Task: estimate the rVV10 result for a (100) slab of ScZr3Si4 (No. 44) (9.5 Å film) (remark: doubtful: it includes the strain energy of another functional's geometry).
Answer: surface energy γ 2.3 J/m²

Task: estimate the MACE-MPA-0 (machine-learned potential) result for a (010) slab of ordered TiSi0.5Ge0.5 (No. 65) (4.3 Å film).
Answer: surface energy γ 1.1 J/m²

Task: estimate the EAM (force field) result for a (010) slab of ordered W0.5Mo0.5 (No. 65) (13.5 Å film).
Answer: surface energy γ 2.4 J/m²

Task: estimate the vdW-DF-C09 result for a (100) slab of AgCuS (No. 63) (3.9 Å film) (remark: doubtful: it includes the strain energy of another functional's geometry).
Answer: surface energy γ 0.7 J/m²

Task: estimate the EAM (force field) result for the (110) surface of CoPd2Ni (Pmm2) (8.5 Å film).
Answer: surface energy γ 1.6 J/m²

Q: What does GGA-PBEsol give for a (111) slab of L12 MgAg3 (7.1 Å film)?
A: The surface energy γ is 1.0 J/m².

Q: What does GGA-PBE give for the (100) surface of orthorhombic ZnSiN2 (Pna21) (10.6 Å film)?
A: The surface energy γ is 1.8 J/m².

Task: estimate the SevenNet-0 (machine-learned potential) result for a (110) slab of AuIn4 (No. 68) (8.6 Å film).
Answer: surface energy γ 0.4 J/m²

Task: estimate the PET-OMat-S (machine-learned potential) result for the (010) surface of Ta2NbWMo2 (Cmm2) (4.6 Å film).
Answer: surface energy γ 2.5 J/m²

Task: estimate the PET-OMat-S (machine-learned potential) result for the (11-20) surface of Pb5S3Se2 (R-3m) (6.3 Å film).
Answer: surface energy γ 0.5 J/m²

Task: estimate the SevenNet-l3i5 (machine-learned potential) result for a (0001) slab of phenacite-type Ge3N4 (6.2 Å film).
Answer: surface energy γ 1.9 J/m²

Q: What does PBEsol+SOC give for a (0001) slab of Bi-I (7.8 Å film) (remark: doubtful: it includes the strain energy of another functional's geometry)?
A: The surface energy γ is 0.2 J/m².
In experiments on Bi (phase not stated), the mean surface energy is 0.55 J/m² (523 K).